Calculated properties

Task: estimate the PBEsol on rescaled r²SCAN geometries result for the bound Cl–vacancy pair, with the vacancy on the Ti site, in titanium nitride (TiN) (Fm-3m, cubic) (remark: not checked against measurements; the small cell strains the interstitial, raising its energy).
Answer: log₁₀(N_vac/N_host) for a trapped Cl fraction of 0.5 at T = 100 °C -36.2, log₁₀(N_vac/N_host) for a trapped Cl fraction of 0.5 at T = 400 °C -20.1 and log₁₀(N_vac/N_host) for a trapped Cl fraction of 0.5 at T = 800 °C -12.5